compound	case	functional	remark	stable charge state at the VBM of amorphous La₂O₃ [e]	defect charge state with the Fermi level at the conduction band edge of amorphous La₂O₃ [e]
near-interfacial H_i defect in an a-La₂O₃/a-SiO₂ stack	distance to interface 2 = 3.0 Å, in a-La₂O₃, local coordination 1 La + 1 O at q = +1, 3 La at q = -1	HISS	one site in one model; shallow levels aren't counted; its depth differs with its charge	1	-1